{"formula": "Si", "case": "substitutional germanium adjacent to substitutional gold, net spin moment: 3 μB for charge 0, 2 μB for charge -1, metastable defect configuration for charge -1", "xc": "DD-r2SCAN", "remark": "the spin is unsure; the pair isn't bound at some charges", "transition level above valence band (0/-1) [eV]": 0.76, "transition level below conduction band (0/-1) [eV]": 0.39}
{"formula": "tetragonal HfSiO4", "sg": "I41/amd", "case": "substitutional zinc impurity at the hafnium site, total magnetization (μB): 1 for q = -1, 0 for q = -2", "xc": "DD-r2SCAN", "remark": "one charge is never the lowest (negative U)", "transition level above valence band (-1/-2) [eV]": 1.82, "transition level below conduction band (-1/-2) [eV]": 6.77}
{"formula": "ferroelectric orthorhombic HfO2", "case": "substitutional indium impurity at the hafnium site", "xc": "DD-RSH-CAM", "remark": "this method missed its lab check", "transition level above valence band (+1/-1) [eV]": 1.54, "transition level below conduction band (+1/-1) [eV]": 5.58}
{"formula": "OH on Se's site in free-standing monolayer SnSe (puckered)", "xc": "r2SCAN+rVV10 with spin–orbit coupling", "remark": "an unsure charge correction; such values missed their lab check", "transition level above valence band (-1/-2) [eV]": 1.84, "transition level below conduction band (-1/-2) [eV]": -0.54, "transition level relative to the vacuum level (-1/-2) [eV]": -2.80}
{"formula": "cubic Sc2O3", "case": "substitutional fluorine impurity at the oxygen site, total magnetization (μB): 0 for q = +1, 1 for q = 0", "xc": "HISS", "remark": "this method missed its lab check", "transition level above valence band (+1/0) [eV]": 6.03, "transition level below conduction band (+1/0) [eV]": 0.62}
{"formula": "α-Al2O3", "sg": "R-3c", "case": "Be on Al's site, net spin 1 μB at charge 0 and 0 μB at charge -1", "xc": "HISS", "remark": "this method missed its lab check", "transition level above valence band (0/-1) [eV]": 1.71, "transition level below conduction band (0/-1) [eV]": 7.74}
{"formula": "Al7BN8", "sg": "Cm", "case": "Co on B's site, an ordered alloy", "xc": "DD-RSH-CAM", "remark": "less sure for a partly filled d or f shell; a charge may not be stable; the carriers may be the host's own; this method missed its lab check", "transition level above valence band (-1/-2) [eV]": 5.65, "transition level below conduction band (-1/-2) [eV]": 0.25}
{"formula": "cristobalite-like GeSe2", "sg": "I-42d", "case": "nickel at an interstitial site", "xc": "hybrid DFT (HSE06)", "remark": "a lower state may be missing; less sure for a partly filled d or f shell; the host's gap may be too narrow; this method missed its lab check", "transition level above valence band (+1/-1) [eV]": 1.97, "transition level below conduction band (+1/-1) [eV]": 0.47}
{"formula": "cubic ordered ZnSe0.25S0.75", "sg": "P-43m", "case": "substitutional germanium impurity at the selenium site, alloy with ordered site occupancies", "xc": "hybrid DFT (HSE06)", "remark": "the host's gap may be too narrow", "transition level above valence band (+1/0) [eV]": 1.11, "transition level below conduction band (+1/0) [eV]": 1.92, "transition level above valence band (0/-1) [eV]": 1.76, "transition level below conduction band (0/-1) [eV]": 1.27, "transition level above valence band (-1/-2) [eV]": 2.47, "transition level below conduction band (-1/-2) [eV]": 0.57}
{"formula": "rutile SnO2", "sg": "P42/mnm", "case": "N on O's site, net spin 1 μB at charge 0 and 0 μB at charge -1", "xc": "hybrid DFT (HSE06)", "transition level above valence band (0/-1) [eV]": 2.48, "transition level below conduction band (0/-1) [eV]": 0.38}
{"formula": "zircon (ZrSiO4)", "case": "hydrogen at an interstitial site, net spin moment: 1 μB for charge 0, 0 μB for charge -1, metastable defect configuration for charge 0", "xc": "DD-r2SCAN", "remark": "one charge is never the lowest (negative U)", "transition level above valence band (0/-1) [eV]": 4.14, "transition level below conduction band (0/-1) [eV]": 3.54}
{"formula": "ferroelectric LiTaO3", "sg": "R3c", "case": "substitutional phosphorus impurity at the tantalum site", "xc": "r2SCAN with HSE06 band edges", "remark": "the host's gap is unsure", "transition level above valence band (0/-2) [eV]": 4.37, "transition level below conduction band (0/-2) [eV]": 1.07}
{"formula": "monoclinic InGaZnO4", "sg": "P2/m", "case": "gallium-site vacancy adjacent to a zinc antisite on the gallium site, ordered cation arrangement, net magnetization 3 μB (q = +1), 2 μB (q = 0), local-minimum rather than ground-state structure for q = +1", "xc": "HISS", "remark": "the same atoms are lower as another defect; this method missed its lab check", "transition level above valence band (+1/0) [eV]": 0.93, "transition level below conduction band (+1/0) [eV]": 3.11}
{"formula": "additional aluminum atom in the amorphous GeS2 matrix", "case": "averaged over the lowest-energy site in each cell", "xc": "DD-PBE0 on r2SCAN geometries", "remark": "not checked against measurements; a learned potential made the glass; the guest binds to a flaw of the glass in some cells; a charge between them is left out, as it didn't stay on the guest; inside a band", "transition level above valence band (+3/+1) [eV]": -0.05}
{"formula": "beta-Si3N4", "sg": "P63/m", "case": "Mg on Si's site next to interstitial H, net spin 1 μB at charge 0 and 0 μB at charge -1, in a metastable form at charge 0", "xc": "HISS", "remark": "this method missed its lab check", "transition level above valence band (0/-1) [eV]": 0.95, "transition level below conduction band (0/-1) [eV]": 5.68}
{"formula": "additional cobalt atom in the amorphous AlN matrix", "case": "averaged over the lowest-energy site in each cell", "xc": "PBEsol on r2SCAN geometries", "remark": "not checked against measurements; a learned potential made the glass", "transition level above valence band (+2/+1) [eV]": 0.40, "transition level above valence band (+1/0) [eV]": 1.05}